formula & space group & case & functional & result \\
\hline
thortveitite-type magnesium pyroarsenate & C2/m, No. 12 & n-type conduction & r2SCAN+SOC & Seebeck coefficient at 300 K (doping 1e+18 per cm³) -383 μV/K; Seebeck coefficient at 300 K (doping 1e+19 per cm³) -194 μV/K; Seebeck coefficient at 300 K (doping 1e+20 per cm³) -59 μV/K \\
Y2Be2FeSi2O10 & P21/c & at 600 K & r2SCAN+U & frequency below which heat is carried (50%) 78 cm-1; frequency below which heat is carried (90%) 399 cm-1 \\